Calculated properties

crystal, space group, theory, volume [Å^3/atom]
TaReB, "Ima2, no. 46", r2SCAN, 12.5